Simulation summary

[r2SCAN with HSE06's shift] a-Te51Ge34Sb15 (remark: a learned potential made the glass): refractive index n at λ = 1550 nm = 5.110